First-principles data

When Li substituting for Cd in chalcopyrite CdGeAs2 in I-42d (1 in 8) is calculated with WC (remark: doubtful: it includes the strain energy of another functional's geometry), the substitution energy is -0.15 eV.
We ran r2SCAN on Sb substituting for Ge (site 4 of 7) in Ge13C in I-4m2 (1 in 26) and found that its substitution energy is 1.02 eV.
When an antimony atom occupying a tellurium lattice site (Sb_Te) (site 2 of 4) in a sheet of Mo1 Ta1 Te4 (on 1 of 24 sublattice sites) is calculated with HSE06 (remark: doubtful: it includes the strain energy of another functional's geometry), the substitution energy is 1.10 eV.
When As substituting for Si (next to 1 Ge, 4 Si and 5 W) in W3GeSi5 in Fmm2 (1 in 15) is calculated with PBEsol, the substitution energy is 1.19 eV.
When a nickel atom occupying a rhodium lattice site (Ni_Rh) in Mg6 Pt1 Rh2 in P-3m1 (on 1 of 8 sublattice sites) is calculated with PBEsol, the substitution energy is 1.01 eV.
When a gold atom occupying a tungsten lattice site (Au_W) in scheelite CaWO₄ (on 1 of 8 sublattice sites) is calculated with r2SCAN, the substitution energy is 14.18 eV.
When Cd substituting for Al (site 1 of 2) in GaAl3As4 in I-42m (1 in 12) is calculated with optB88-vdW (remark: doubtful: it includes the strain energy of another functional's geometry), the substitution energy is 1.68 eV.
When a platinum atom occupying a nickel lattice site (Pt_Ni) in double perovskite Ca₂NiWO₆ (on 1 of 4 sublattice sites) is calculated with HSE06, the substitution energy is 4.26 eV.
We ran LDA on In substituting for Hg (site 1 of 2) in Hg2Zn4S5Se in P3m1 (1 in 6) (remark: doubtful: it includes the strain energy of another functional's geometry) and found that its substitution energy is 0.16 eV.
We ran rVV10 on a niobium atom occupying a tantalum lattice site (Nb_Ta) in Pt3 S2 Se8 Ta2 in P-1 (on 1 of 4 sublattice sites) and found that its substitution energy is -0.18 eV.
When a zinc atom occupying a copper lattice site (Zn_Cu) (next to 8 Cu) in Cu4 Pd3 in R-3 (on 1 of 16 sublattice sites) is calculated with HSE06 (remark: doubtful: it includes the strain energy of another functional's geometry), the substitution energy is -0.68 eV.
When Au substituting for Pt in Rb3PtH5 in P4/mbm (1 in 4) is calculated with PBEsol, the substitution energy is 2.06 eV.
We ran r²SCAN+SOC on a palladium atom occupying a gold lattice site (Pd_Au) (site 2 of 2) in Au2 Rh1 Sc1 in I-4m2 (on 1 of 16 sublattice sites) (remark: doubtful: it includes the strain energy of another functional's geometry) and found that its substitution energy is 0.03 eV.
When an indium atom occupying an iridium lattice site (In_Ir) in post-perovskite CaIrO₃ (on 1 of 6 sublattice sites) is calculated with r²SCAN+rVV10 (remark: doubtful: it includes the strain energy of another functional's geometry), the substitution energy is -1.55 eV.
When a silver atom occupying an indium lattice site (Ag_In) in Gd1 In1 O3 in P6₃cm (on 1 of 6 sublattice sites) is calculated with r2SCAN, the substitution energy is 4.68 eV.
When a manganese atom occupying an iridium lattice site (Mn_Ir) (next to 1 Co and 6 La) in Au1 Co1 Ir2 La6 in R3 (on 1 of 6 sublattice sites) is calculated with HSE06 (remark: doubtful: it includes the strain energy of another functional's geometry), the substitution energy is 1.98 eV.